At the optB86b-vdW level, trigonal BeZn2Se3 [No. 156] shows an atomic volume of 21.1 Å3/atom.